We ran transition-state theory on ωB97M-V//r2SCAN+rVV10 on the reaction O-H* + O-V(NMe2)3* → (O)2V(NMe2)2* + HNMe2 (later ligand exchange; following O-H* + V(NMe2)4 → O-V(NMe2)3* + HNMe2; the grafted V is bonded to one O of the surface) on a-SiO2 surface, OH coverage 4.1 nm⁻² (slab model with a 1.45 nm² lateral cell) (remark: r2SCAN+rVV10 missed its lab check on barriers; a higher saddle may lie on the way; one patch of a glass that a learned potential made; the products lie above the transition state) and found that its log10 k (k in s⁻¹) at 100 °C is 5.1, its log10 k (k in s⁻¹) at 200 °C is 6.6, its log10 k (k in s⁻¹) at 300 °C is 7.6 and its log10 k (k in s⁻¹) at 400 °C is 8.3.